DFT results

tin tungsten oxide (Sn₅W₈O₂₂) [P6₃/m, No. 176], In dopant on a Sn site; the study of a defect (r2SCAN, along one configuration coordinate); width of the defect's emission band at half its height, at 300 K 0.46 eV; defect's Huang-Rhys factor 12.2
monoclinic ZrO₂ [P2₁/c, No. 14], Ti dopant on a Zr site; the study of a defect (r2SCAN, along one configuration coordinate); width of the defect's emission band at half its height, at 300 K 0.63 eV; defect's Huang-Rhys factor 11.7
ordered Cd₀.₈₇₅Zn₀.₁₂₅Te [F4̄3m, No. 216], Cu dopant on a Zn site; the study of a defect (r2SCAN+rVV10, along one configuration coordinate); width of the defect's emission band at half its height, at 300 K 0.12 eV
CuAu-ordered InAlAs2 [P-4m2], Cu on Al's site; the study of a defect (r2SCAN+rVV10, along one configuration coordinate); width of the defect's emission band at half its height, at 300 K 0.20 eV; defect's Huang-Rhys factor 4.9
ordered Cd₀.₂Zn₀.₈Te [P3m1, No. 156], P dopant on a Te site; the study of a defect (r2SCAN+rVV10, along one configuration coordinate); width of the defect's emission band at half its height, at 300 K 0.19 eV; defect's Huang-Rhys factor 5.1
ordered Cd₀.₈Zn₀.₂S [R3m, No. 160], Bi dopant on a S site; the study of a defect (r2SCAN, along one configuration coordinate); width of the defect's emission band at half its height, at 300 K 0.35 eV; defect's Huang-Rhys factor 16.2
magnesium indium tin arsenide (MgIn₂SnAs₄) [I4̄2m, No. 121], Si dopant on an As site; the study of a defect (r2SCAN+rVV10, along one configuration coordinate); width of the defect's emission band at half its height, at 300 K 0.14 eV
ordered Mg₀.₂₅Cd₀.₇₅S [P4̄3m, No. 215], As dopant on a S site; the study of a defect (r2SCAN+rVV10, along one configuration coordinate); width of the defect's emission band at half its height, at 300 K 0.36 eV; defect's Huang-Rhys factor 16.2